Simulation summary

Q: What does r²SCAN give for GaPdHf (P6$_3$/mmc)?
A: The unscreened plasma frequency is 4.08 eV, the RMS Fermi velocity is 5.17 ×10⁵ m/s, the ρ$_0$ × λ is 16.5 ×10⁻¹⁶ Ω m², the ω$_p$,min is 3.74 eV, the largest principal plasma frequency is 4.69 eV and the ρλ product along the best axis is 11.5 ×10⁻¹⁶ Ω m².

Task: estimate the HSE06 result for Na2TbMoO4(PO4) (Ibca, no. 73) (remark: 4f levels left out).
Answer: calculated bandgap 5.8 eV

Q: What does r2SCAN+rVV10 give for Sr$_2$P$_2$Se$_6$ (P2$_1$/c)?
A: The hole effective mass at 8° from the c axis is 1.3 m_0, the hole effective mass at 8° from the a* axis is 1.8 m_0 and the hole effective mass along the b axis is 2.5 m_0.

Task: estimate the r²SCAN result for PtYbSi (Pnma).
Answer: mean Bader effective charge Q$_B$ of Yb 1.48 e, mean Bader effective charge Q$_B$ of Pt -1.67 e and mean Bader effective charge Q$_B$ of Si 0.19 e